Simulation summary

Sc2SbTe (space group Pmmn), on the lattice of Sc2SbSe by r²SCAN => elastic-constant Debye temperature TD 340.7 K
hexagonal Zr₂CoAs₂ (space group P6₃/mmc) by r²SCAN => elastic-constant Debye temperature TD 407.9 K
SrSn2 (space group C2/m) by PET-OMAD-S (machine-learned potential) => elastic-constant Debye temperature TD 175.1 K
orthorhombic MnZn₆ (space group Cmmm) by MACE-MPA-0 (machine-learned potential) => elastic-constant Debye temperature TD 308.4 K
orthorhombic Zr₂TiGe₆ (space group C222) by r²SCAN => elastic-constant Debye temperature TD 457.1 K
Pb3STe2 (space group P-3m1) by r²SCAN => elastic-constant Debye temperature TD 193.0 K
CrGa (space group P4/nmm) by GGA-PBEsol => elastic-constant Debye temperature TD 458.6 K
rhombohedral YNi₂TaO₆ (space group R3) by GGA-PBEsol => elastic-constant Debye temperature TD 431.1 K
monoclinic Au₇In₂Ga₂ (space group C2/m) by GGA-PBEsol => elastic-constant Debye temperature TD 150.1 K
rhombohedral Rb₂SnSe₂O₈ (space group R-3m) by GGA-PBEsol => elastic-constant Debye temperature TD 266.5 K
rhombohedral Al₆N₅As (space group R3) by GGA-PBEsol => elastic-constant Debye temperature TD 722.2 K
orthorhombic TiV₂Ga₃ (space group Cmmm) by r²SCAN => elastic-constant Debye temperature TD 466.3 K
TlAlW2O8 (space group P-3m1) by GGA-PBEsol => elastic-constant Debye temperature TD 270.5 K
orthorhombic Mg₂VPN₄ (space group Fmm2) by MACE-MPA-0 (machine-learned potential) => elastic-constant Debye temperature TD 639.8 K
GeSiO4 (space group Cmmm), on the lattice of SnSiO4 by GGA-PBEsol => elastic-constant Debye temperature TD 731.4 K
Zr2CoNiSi2 (space group C2/m) by GGA-PBEsol => elastic-constant Debye temperature TD 542.5 K